Computed values

Within TASK, a regular Si-Si bond near the SiO₂/strained-Si₀.₇₅Ge₀.₂₅(001) interface (lattice-matched in plane to Si) (in the Si₀.₇₅Ge₀.₂₅, 1.6 Å away from interface 1) (remark: one site in one model; one charge is only metastable; the same calculation in HSE06 missed its lab check) is found to have an E(+2/+1) − E_V, with E_V of Si₀.₇₅Ge₀.₂₅ of -0.76 eV, an E(+2/0) − E_V, with E_V of Si₀.₇₅Ge₀.₂₅ of -1.23 eV and an E(+1/0) − E_V, with E_V of Si₀.₇₅Ge₀.₂₅ of -1.71 eV.